Task: estimate the r2SCAN on r2SCAN+rVV10 geometries result for a surface O atom (bonded to 2 H and Hf; donating an H bond to O; 0.2 Å above the adsorbate-free surface's top heavy atom) beside intact adsorbed W(CO)6 on surface-hydroxylated m-HfO2(-111) (2.3 OH_t and 2.3 OH_br per nm²) (surface coverage 0.76 nm⁻²) (remark: a bond of the surface opens).
Answer: Bader charge on O in the ground state -1.31 e and Bader charge on O in the core-hole state, including the charge of the hole -0.99 e

Q: What does r2SCAN give for substitutional F on the O site complexed with substitutional S on the O site (FO–SO) in low quartz (SiO2) (charge state -1)?
A: The Bader partial charge q on one oxygen atom lying 4.0 Å from the defect center is -1.61 e, the Bader partial charge q on one oxygen atom lying 4.2 Å from the defect center is -1.61 e and the Bader partial charge q on one silicon atom lying 4.5 Å from the defect center is 3.24 e.

Task: estimate the r2SCAN result for substitutional Hg on the Al site (HgAl) in alpha-Al2O3 (space group #167) (charge state -1).
Answer: ⟨q_Bader⟩ over 3 O atoms at 4.2 Å from the defect centre -1.66 e and Bader partial charge q on one oxygen atom lying 4.3 Å from the defect center -1.67 e

Task: estimate the r2SCAN result for substitutional Mg on the Zr site complexed with an O vacancy (MgZr–VO) in monoclinic ZrO2 (charge 0, on the O site with 3 Zr at 2.05 to 2.16 Å, atom: O with 3 Zr at 2.10 to 2.23 Å and 1 Mg at 2.23 Å, 2.2 Å from the defect).
Answer: ground-state Bader charge of O -1.38 e and O Bader charge variation ΔQ with respect to the perfect lattice -0.02 e

Task: estimate the r2SCAN result for Sn on Zn's site next to a vacancy of O in wurtzite ZnO (space group P63mc) (charge +2, atom: O with 3 Zn at 2.03 to 2.04 Å and 1 Sn at 2.06 Å, 2.1 Å from the defect).
Answer: ground-state Bader charge of O -1.28 e and O Bader charge variation ΔQ with respect to the perfect lattice -0.01 e

Q: What does r2SCAN give for Au on Ga's site in beta-Ga2O3 (space group C2/m) (charge 0, on the Ga site with 6 O at 1.94 to 2.07 Å, atom: O with 2 Ga at 1.79 to 1.86 Å, 2.5 Å from the defect)?
A: The ground-state Bader charge of O is -1.27 e and the O Bader charge variation ΔQ with respect to the perfect lattice is 0.03 e.

Q: What does r2SCAN give for substitutional F on the O site complexed with a Zr vacancy (FO–VZr) in monoclinic Hf1 O4 Zr1 (space group #7) (polar orthorhombic, layer-by-layer Hf/Zr ordering on (001), defect charge -1, O site (nearest neighbors: 2 Hf at 2.04–2.13 Å, 1 Zr at 2.17 Å))?
A: The ⟨q_Bader⟩ over 2 O atoms at 3.7 Å from the defect centre is -1.32 e, the Bader partial charge q on one zirconium atom lying 3.8 Å from the defect center is 2.67 e, the Bader partial charge q on one zirconium atom lying 4.2 Å from the defect center is 2.67 e and the Bader partial charge q on one oxygen atom lying 4.3 Å from the defect center is -1.34 e.

Task: estimate the r2SCAN result for one additional O atom incorporated in an amorphous Ru50Ta50 matrix (in one cell, at the highest saddle of the easiest endless path, with nearby atoms Ta 2.01, Ta 2.05, Ru 2.11, Ru 2.29 Å away) (remark: a learned potential made the glass).
Answer: O Bader charge -1.21 e, rough estimate of the partial volume of oxygen 8.5 Å^3 and largest single-atom displacement in the host matrix (species: Ta) 0.50 Å

Q: What does r2SCAN give for an oxygen–zinc divacancy (VO–VZn) in monoclinic Ga1 In1 O4 Zn1 (space group #10) (0 charge state, Ga and Zn arranged in ordered rows, O site with distances O–Ga 1.88–2.15 Å (×2) and O–Zn 1.97 Å (×2))?
A: The q_Bader(O) for one atom 2.4 Å from the defect center (lower of 2 distinct values at this distance) is -1.28 e, the Bader charge on a single O atom at 2.4 Å from the defect centre, the higher of 2 distinct values there is -1.22 e, the Bader partial charge q on one oxygen atom lying 2.6 Å from the defect center is -1.27 e, the Bader partial charge q on one gallium atom lying 2.7 Å from the defect center is 1.88 e, the Bader partial charge q on one zinc atom lying 2.7 Å from the defect center is 1.29 e and the Bader partial charge q on one oxygen atom lying 2.8 Å from the defect center is -1.27 e.